DFT results

We ran r²SCAN on orthorhombic Ga₂TaO₅ in Pca2₁, #29 and found that its density is 7.13 g/cc, its decomposition energy (negative if stable) is 35 meV atom⁻¹ and its energy of cohesion is 5.90 eV per atom.

In the lab, Mn2Sn (P63/mmc) shows a saturation magnetisation of 0.59 T (at liquid air temperature). When hexagonal Mn₂Sn in P6₃/mmc, #194 is calculated with r²SCAN, the largest atom-resolved magnetic moment is 4.04 μ_B, the saturation magnetization is 0.00 T, the abs(P(E_F)) is 0.00 % and the energy change from FM to the most stable non-FM ordering is -49 meV per magnetic atom.